Formula	Symmetry	System	Functional	Result
cubic beryllium telluride (BeTe)	F-43m	interstitial Te (Teᵢ)	r2SCAN with HSE06 band edges	number of unpaired electrons in the +2 charge state 0.00; number of unpaired electrons in the +1 charge state 1; number of unpaired electrons in the 0 charge state 0.00
tetragonal AlSr₂BaO₄F	I4/mcm	Al vacancy defect (VAl)	r2SCAN with HSE06 band edges	number of unpaired electrons in the +3 charge state 2; number of unpaired electrons in the +2 charge state 1; number of unpaired electrons in the +1 charge state 0.00; number of unpaired electrons in the 0 charge state 1; number of unpaired electrons in the -1 charge state 2; number of unpaired electrons in the -2 charge state 1